First-principles data

Within r2SCAN+rVV10, the reaction Cl* + H* → HCl(g) (recombinative desorption) with one atom from each of two neighbouring top atoms that aren't dimerised (SiH-Cl and SiH-H) on otherwise H-saturated Si(001)-2×1 with in-plane strain ε∥ = −1.5% (2.29 nm² surface cell) is found to have a zero-point vibrational energy correction to the barrier height of -0.09 eV and a zero-point vibrational contribution to the energy of reaction to the separated products of -0.07 eV.